{"compound": "LaCoIrO6", "space_group": "P312", "method": "r2SCAN+U", "K/G": 2.83, "longitudinal sound velocity vL [km s⁻¹]": 5.54, "speed of sound (transverse waves) [km s⁻¹]": 2.71, "Debye velocity [km s⁻¹]": 3.05, "TD [K]": 388, "minimum lattice thermal conductivity [W/(m K)]": 1.1}
{"compound": "C12H22Er2O23", "space_group": "P1", "method": "r2SCAN+rVV10", "K/G": 2.28, "longitudinal sound velocity vL [km s⁻¹]": 4.81, "speed of sound (transverse waves) [km s⁻¹]": 2.53, "Debye velocity [km s⁻¹]": 2.83, "TD [K]": 405, "minimum lattice thermal conductivity [W/(m K)]": 1.3}
{"compound": "TiNi6Ge", "space_group": "P4/mmm", "method": "r2SCAN", "remark": "metallic, and in good metals electrons carry most of the heat", "K/G": 2.14, "longitudinal sound velocity vL [km s⁻¹]": 6.30, "speed of sound (transverse waves) [km s⁻¹]": 3.38, "Debye velocity [km s⁻¹]": 3.78, "TD [K]": 502, "minimum lattice thermal conductivity [W/(m K)]": 1.5}
{"compound": "AlCr4Nb", "space_group": "F-43m", "method": "r2SCAN", "remark": "metallic, and in good metals electrons carry most of the heat", "K/G": 2.24, "longitudinal sound velocity vL [km s⁻¹]": 7.17, "speed of sound (transverse waves) [km s⁻¹]": 3.80, "Debye velocity [km s⁻¹]": 4.24, "TD [K]": 535, "minimum lattice thermal conductivity [W/(m K)]": 1.5}
{"compound": "pyrostilpnite Ag3SbS3", "method": "r2SCAN", "K/G": 2.87, "longitudinal sound velocity vL [km s⁻¹]": 2.73, "speed of sound (transverse waves) [km s⁻¹]": 1.33, "Debye velocity [km s⁻¹]": 1.50, "TD [K]": 159, "minimum lattice thermal conductivity [W/(m K)]": 0.38}
{"compound": "SrZnC2N4", "space_group": "Cmcm", "method": "r2SCAN", "K/G": 4.04, "longitudinal sound velocity vL [km s⁻¹]": 5.36, "speed of sound (transverse waves) [km s⁻¹]": 2.31, "Debye velocity [km s⁻¹]": 2.61, "TD [K]": 320, "minimum lattice thermal conductivity [W/(m K)]": 0.94}
{"compound": "EuNi9In2", "space_group": "P4/mbm", "method": "r2SCAN", "remark": "metallic, and in good metals electrons carry most of the heat", "K/G": 2.07, "longitudinal sound velocity vL [km s⁻¹]": 5.06, "speed of sound (transverse waves) [km s⁻¹]": 2.74, "Debye velocity [km s⁻¹]": 3.06, "TD [K]": 381, "minimum lattice thermal conductivity [W/(m K)]": 1.0}
{"compound": "AuPtPdFe", "space_group": "P4mm", "method": "r2SCAN", "remark": "metallic, and in good metals electrons carry most of the heat", "K/G": 3.83, "longitudinal sound velocity vL [km s⁻¹]": 4.04, "speed of sound (transverse waves) [km s⁻¹]": 1.78, "Debye velocity [km s⁻¹]": 2.01, "TD [K]": 242, "minimum lattice thermal conductivity [W/(m K)]": 0.69}
{"compound": "Zn11PtZr", "space_group": "C2/m", "method": "r2SCAN", "remark": "metallic, and in good metals electrons carry most of the heat", "K/G": 2.02, "longitudinal sound velocity vL [km s⁻¹]": 4.71, "speed of sound (transverse waves) [km s⁻¹]": 2.57, "Debye velocity [km s⁻¹]": 2.87, "TD [K]": 348, "minimum lattice thermal conductivity [W/(m K)]": 0.91}
{"compound": "AgMgSr2", "space_group": "P4/mmm", "method": "r2SCAN", "remark": "metallic, and in good metals electrons carry most of the heat", "K/G": 2.11, "longitudinal sound velocity vL [km s⁻¹]": 3.25, "speed of sound (transverse waves) [km s⁻¹]": 1.75, "Debye velocity [km s⁻¹]": 1.96, "TD [K]": 181, "minimum lattice thermal conductivity [W/(m K)]": 0.36}
{"compound": "BiLa5As4", "space_group": "R-3m", "method": "r2SCAN+rVV10", "remark": "metallic, and in good metals electrons carry most of the heat", "K/G": 1.69, "longitudinal sound velocity vL [km s⁻¹]": 4.30, "speed of sound (transverse waves) [km s⁻¹]": 2.47, "Debye velocity [km s⁻¹]": 2.75, "TD [K]": 261, "minimum lattice thermal conductivity [W/(m K)]": 0.52}
{"compound": "NiLaSb", "space_group": "P6_3/mmc", "method": "r2SCAN", "remark": "metallic, and in good metals electrons carry most of the heat", "K/G": 2.55, "longitudinal sound velocity vL [km s⁻¹]": 4.24, "speed of sound (transverse waves) [km s⁻¹]": 2.15, "Debye velocity [km s⁻¹]": 2.41, "TD [K]": 250, "minimum lattice thermal conductivity [W/(m K)]": 0.57}